* hexagonal CsLuS2 [P63/mmc, #194]: r2SCAN+rVV10 distance to the next valence band 0.00 eV
* cubic Rb2HgPo [Fm-3m, #225]: r2SCAN+rVV10 distance to the next valence band 0.22 eV
* monoclinic K2(PF6)Br [C2/m, #12]: r2SCAN distance to the next valence band 0.00 eV
* monoclinic Li2ZrO3: r2SCAN distance to the next valence band 0.07 eV
* monoclinic C10H16BrCuN4Se2 [C2/c, #15]: r2SCAN+rVV10 distance to the next valence band 0.00 eV
* Cs2Ag2TiS4 [P42/mcm]: r2SCAN+rVV10 distance to the next valence band 0.00 eV
* monoclinic C6H8N2O4 [P21/c, #14]: r2SCAN+rVV10 distance to the next valence band 0.00 eV
* monoclinic LuAsP4 [P21/m, #11]: r2SCAN distance to the next valence band 0.13 eV
* NaHoWO4(SeO4) [I-4]: r2SCAN distance to the next valence band 0.00 eV
* monoclinic C17H12O3S [P21, #4]: r2SCAN+rVV10 distance to the next valence band 0.01 eV
* monoclinic K3PO4·7H2O [P21, #4]: r2SCAN distance to the next valence band 0.00 eV
* orthorhombic GeB2S4 [Cccm, #66]: r2SCAN distance to the next valence band 0.61 eV